DFT results

At the r2SCAN+rVV10 level, the reaction Si-H + H2O → Si-OH + H2 of one molecule with one Si-H bond in amorphous SiCN:H dielectric whose H atomic fraction is 21% (represented by Si$_{46}$N$_{32}$C$_{26}$H$_{28}$) (Si–H 1.49 Å, one bond taken as typical, target Si bearing 1 H, 1 N and 2 C, outgoing H linked to 1 Si) (remark: the glass is a bond-switching model; other bonds change too; this glass's gap and easiest reactions may be those of defects) shows a ΔE$_{ZPE}$ (free gas + empty glass → pre-reactive complex) of 0.10 eV and a ZPE-corrected minus uncorrected reaction energy (relative to the free gas and the empty glass, by-product released to the gas phase) of -0.15 eV.

At the r2SCAN+rVV10 level, the reaction Si-H + HCl → Si-Cl + H2 of one molecule with one Si-H bond in hydrogenated amorphous silicon carbide (SiC:H) with 42% H (modelled as Si40C44H60) (at one 1.49 Å bond picked for a low transition state and for a low product, with the attacked Si bonded to 1 H and 3 C, and the leaving H to 1 Si) (remark: the glass is a bond-switching model) shows a ΔE$_{ZPE}$ (free gas + empty glass → pre-reactive complex) of 0.05 eV, a zero-point energy correction to the transition-state energy relative to the free gas and the empty glass of 0.00 eV and a ZPE-corrected minus uncorrected reaction energy (relative to the free gas and the empty glass, by-product released to the gas phase) of -0.10 eV.

According to r2SCAN+rVV10, the reaction Si-O + NH3 → Si-NH2 + H-O of one molecule with one Si-O bond in organosilicate glass (SiCOH) with two methyl groups to three Si (modelled as Si27C18O45H54) (at one 1.63 Å bond picked as typical, with the attacked Si bonded to 3 O and 1 C, and the leaving O to 2 Si at an angle of 148° to the bond) (remark: the glass is a bond-switching model) has a ΔE$_{ZPE}$ (free gas + empty glass → pre-reactive complex) of 0.06 eV and a zero-point vibrational energy correction to the reaction energy (isolated molecule and bare glass as reactants) of 0.06 eV.

At the r2SCAN+rVV10 level, the reaction Si-O + H2O → Si-OH + H-O of one molecule with one Si-O bond in amorphous SiO2 of ordinary density, built by bond switching (at one 1.63 Å bond picked for a low transition state, with the attacked Si bonded to 4 O, and the leaving O to 2 Si at an angle of 130° to the bond) (remark: the glass is a bond-switching model) shows a ΔE$_{ZPE}$ (free gas + empty glass → pre-reactive complex) of 0.13 eV, a zero-point energy correction to the transition-state energy relative to the free gas and the empty glass of 0.01 eV and a zero-point vibrational energy correction to the reaction energy (isolated molecule and bare glass as reactants) of 0.11 eV.

At the r2SCAN+rVV10 level, the reaction Si-O + H2O → Si-OH + H-O of one molecule with one Si-O bond in amorphous Al$_{2}$SiO$_{5}$ network (for one 1.57 Å Si–O bond chosen for a low-energy transition state, attacked Si bonded to 4 O, leaving O bonded to 1 Si and 1 Al with a bond angle of 147°) (remark: a learned potential made the glass; other bonds change too) shows a ΔE$_{ZPE}$ (free gas + empty glass → pre-reactive complex) of 0.13 eV.

At the r2SCAN+rVV10 level, the reaction As-As + H2O → As-OH + H-As of one molecule with one As-As bond in amorphous As2Se3 (at one 2.55 Å bond picked as typical, with the attacked As bonded to 2 Se and 1 As, and the leaving As to 2 Se and 1 As at angles of 101° and 103° to the bond) (remark: a learned potential made the glass) shows a ΔE$_{ZPE}$ (free gas + empty glass → pre-reactive complex) of 0.06 eV.

According to r2SCAN+rVV10, the reaction Al-O + NH3 → Al-NH2 + H-O of one molecule with one Al-O bond in amorphous Zr$_{2}$Al$_{2}$O$_{7}$ network (attack at Al with 6 O nearest neighbors, breaking a typical 1.85 Å bond to O, which has 2 Al and 1 Zr neighbors and bond angles of 111° and 114° with that bond) (remark: a learned potential made the glass; other bonds change too) has a ΔE$_{ZPE}$ (free gas + empty glass → pre-reactive complex) of 0.09 eV.

According to r2SCAN+rVV10, the reaction Al-O + HBr → Al-Br + H-O of one molecule with one Al-O bond in amorphous Al$_{2}$O$_{3}$ network (one bond chosen as representative, 1.74 Å long, coordination 4 O at the attacked Al and 3 Al at the leaving O, angles to the bond at that O 114° and 116°) (remark: a learned potential made the glass; other bonds change too) has a ΔE$_{ZPE}$ (free gas + empty glass → pre-reactive complex) of 0.09 eV.

According to r2SCAN+rVV10, the reaction Si-C + HCl → Si-Cl + H-C of one molecule with one Si-C bond in CH$_{2}$-bridged OSG (SiCOH) with CH$_{2}$ at 25% of the bridging sites (modeled as Si$_{32}$C$_{16}$O$_{48}$H$_{32}$) (site selected as typical, Si–C distance 1.84 Å, first shell of 3 O and 1 C for the attacked Si, 2 H and 2 Si for the leaving C, Si–C–neighbor angles 105°, 106°, 132°) (remark: the glass is a bond-switching model) has a ΔE$_{ZPE}$ (free gas + empty glass → pre-reactive complex) of 0.04 eV, a zero-point energy correction to the transition-state energy relative to the free gas and the empty glass of 0.10 eV and a zero-point vibrational energy correction to the reaction energy (isolated molecule and bare glass as reactants) of 0.17 eV.

According to r2SCAN+rVV10, the reaction B-N + NH3 → B-NH2 + H-N of one molecule with one B-N bond in sp²-bonded a-BN (one bond chosen as representative, 1.46 Å long, coordination 3 N at the attacked B and 3 B at the leaving N, angles to the bond at that N 106° and 128°) (remark: the glass is a bond-switching model; other bonds change too; the molecule is no longer intact at the start) has a ΔE$_{ZPE}$ (free gas + empty glass → pre-reactive complex) of 0.20 eV.

According to r2SCAN+rVV10, the reaction Hf-O + H2 → Hf-H + H-O of one molecule with one Hf-O bond in amorphous HfO2 (at one 1.91 Å bond picked for a low product, with the attacked Hf bonded to 6 O, and the leaving O to 2 Hf at an angle of 140° to the bond) (remark: a learned potential made the glass; other bonds change too) has a ΔE$_{ZPE}$ (free gas + empty glass → pre-reactive complex) of 0.22 eV.

At the r2SCAN+rVV10 level, the reaction Si-O + HCl → Si-Cl + H-O of one molecule with one Si-O bond in amorphous silicon oxycarbide with 9% C and no H (modelled as Si42C10O64) (at one 1.63 Å bond picked as typical, with the attacked Si bonded to 4 O, and the leaving O to 2 Si at an angle of 134° to the bond) (remark: the glass is a bond-switching model) shows a ΔE$_{ZPE}$ (free gas + empty glass → pre-reactive complex) of 0.09 eV.

At the r2SCAN+rVV10 level, the reaction Si-O + NH3 → Si-NH2 + H-O of one molecule with one Si-O bond in Si$_{28}$B$_{6}$P$_{4}$O$_{75}$ glass (a borophosphosilicate with Si, B and P in the atomic proportions 14:3:2) (breaking one 1.65 Å bond picked to give a low-energy product, where the target Si has 4 bonds to O and the outgoing O has 1 to P and 1 to Si, meeting at 137°) (remark: the glass is a bond-switching model) shows a ΔE$_{ZPE}$ (free gas + empty glass → pre-reactive complex) of 0.17 eV and a zero-point vibrational energy correction to the reaction energy (isolated molecule and bare glass as reactants) of 0.06 eV.

At the r2SCAN+rVV10 level, the reaction Si-N + NH3 → Si-NH2 + H-N of one molecule with one Si-N bond in H-containing amorphous SiOCN (11 at.% H, simulated as Si$_{40}$O$_{40}$N$_{18}$C$_{10}$H$_{14}$) (one representative 1.77 Å bond, attacked Si coordinated by 1 O and 3 N, leaving N by 3 Si at 119° and 122° to that bond) (remark: the glass is a bond-switching model) shows a ΔE$_{ZPE}$ (free gas + empty glass → pre-reactive complex) of 0.09 eV and a zero-point vibrational energy correction to the reaction energy (isolated molecule and bare glass as reactants) of 0.12 eV.

According to r2SCAN+rVV10, the reaction B-N + H2O → B-OH + H-N of one molecule with one B-N bond in H-containing amorphous SiBCN (8 at.% H, simulated as Si$_{28}$B$_{24}$N$_{54}$C$_{8}$H$_{10}$) (for one 1.45 Å bond chosen for a low-energy transition state, attacked B bonded to 3 N, leaving N bonded to 1 H and 2 B at 104° and 118° to that bond) (remark: the glass is a bond-switching model; other bonds change too; this glass's gap and easiest reactions may be those of defects) has a ΔE$_{ZPE}$ (free gas + empty glass → pre-reactive complex) of 0.15 eV.

At the r2SCAN+rVV10 level, the reaction Si-N + NH3 → Si-NH2 + H-N of one molecule with one Si-N bond in amorphous Si4O5N2 (at one 1.81 Å bond picked for a low transition state, with the attacked Si bonded to 2 O and 2 N, and the leaving N to 3 Si at angles of 86° and 150° to the bond) (remark: a learned potential made the glass; other bonds change too) shows a ΔE$_{ZPE}$ (free gas + empty glass → pre-reactive complex) of 0.15 eV.

At the r2SCAN+rVV10 level, the reaction Si-N + NH3 → Si-NH2 + H-N of one molecule with one Si-N bond in amorphous SiCN:H dielectric whose H atomic fraction is 39% (represented by Si$_{36}$N$_{22}$C$_{28}$H$_{54}$) (for one typical 1.72 Å bond joining the target Si (neighbors: 3 N, 1 C) to the leaving N (neighbors: 1 H, 2 Si, angles to this bond 118° and 128°)) (remark: the glass is a bond-switching model) shows a ΔE$_{ZPE}$ (free gas + empty glass → pre-reactive complex) of 0.08 eV.

At the r2SCAN+rVV10 level, the reaction Ti-O + H2 → Ti-H + H-O of one molecule with one Ti-O bond in amorphous TiO$_{2}$ network (one bond chosen as representative, 1.92 Å long, coordination 6 O at the attacked Ti and 3 Ti at the leaving O, angles to the bond at that O 102° and 160°) (remark: a learned potential made the glass) shows a ΔE$_{ZPE}$ (free gas + empty glass → pre-reactive complex) of 0.16 eV.

According to r2SCAN+rVV10, the reaction Si-N + H2 → Si-H + H-N of one molecule with one Si-N bond in silicon-rich a-SiN:H ([H] = 13 at.%, cell composition Si$_{52}$N$_{56}$H$_{16}$) (one bond chosen as representative, 1.71 Å long, coordination 4 N at the attacked Si and 3 Si at the leaving N, angles to the bond at that N 105° and 117°) (remark: the glass is a bond-switching model) has a ΔE$_{ZPE}$ (free gas + empty glass → pre-reactive complex) of 0.08 eV.

According to r2SCAN+rVV10, the reaction In-O + H2O → In-OH + H-O of one molecule with one In-O bond in amorphous In$_{2}$O$_{3}$ network (one typical site with d(In–O) = 2.23 Å, CN(attacked In) = 6 O, CN(leaving O) = 4 In, ∠In–O–In = 101°, 103° and 114° to this bond) (remark: a learned potential made the glass; other bonds change too; includes a lasting rearrangement of the glass) has a ΔE$_{ZPE}$ (free gas + empty glass → pre-reactive complex) of 0.12 eV and a zero-point vibrational energy correction to the reaction energy (isolated molecule and bare glass as reactants) of 0.12 eV.

At the r2SCAN+rVV10 level, the reaction Hf-N + NH3 → Hf-NH2 + H-N of one molecule with one Hf-N bond in amorphous Hf$_{2}$Si$_{2}$O$_{5}$N$_{2}$ network (site selected as typical, Hf–N distance 2.38 Å, first shell of 4 O and 2 N for the attacked Hf, 2 Si and 2 Hf for the leaving N, Hf–N–neighbor angles 94°, 96°, 141°) (remark: a learned potential made the glass) shows a ΔE$_{ZPE}$ (free gas + empty glass → pre-reactive complex) of 0.15 eV.

According to r2SCAN+rVV10, the reaction Si-F + HF → Si-F + HF of one molecule with one Si-F bond in fluorosilicate glass (SiOF) with 7 atomic percent fluorine (model composition Si$_{36}$F$_{8}$O$_{68}$) (one representative 1.59 Å bond, attacked Si coordinated by 1 F and 3 O, leaving F by 1 Si) (remark: the glass is a bond-switching model) has a ΔE$_{ZPE}$ (free gas + empty glass → pre-reactive complex) of 0.06 eV and a zero-point energy correction to the transition-state energy relative to the free gas and the empty glass of 0.00 eV.

At the r2SCAN+rVV10 level, the reaction Si-O + HBr → Si-Br + H-O of one molecule with one Si-O bond in organosilicate glass (SiCOH) with CH3/Si = 1 (Si$_{22}$C$_{22}$O$_{33}$H$_{66}$ model) (at one 1.64 Å bond picked for a low transition state, with the attacked Si bonded to O at 1.61, O at 1.64, O at 1.64 and C at 1.84 Å, and the leaving O to 2 Si at an angle of 127° to the bond) (remark: the glass is a bond-switching model) shows a ΔE$_{ZPE}$ (free gas + empty glass → pre-reactive complex) of 0.04 eV and a zero-point vibrational energy correction to the reaction energy (isolated molecule and bare glass as reactants) of 0.13 eV.

At the r2SCAN+rVV10 level, the reaction Si-Si + HF → Si-F + H-Si of one molecule with one Si-Si bond in hydrogenated amorphous silicon (a-Si:H) containing 10% hydrogen (H$_{12}$Si$_{108}$ supercell) (for a typical Si–Si bond of 2.36 Å, with 4 Si neighbors on the attacked atom and 4 on the leaving atom, whose other bonds make angles of 88°, 102° and 111° with this bond) (remark: a learned potential made the glass; some cells of the glass have a lower form) shows a ΔE$_{ZPE}$ (free gas + empty glass → pre-reactive complex) of 0.02 eV.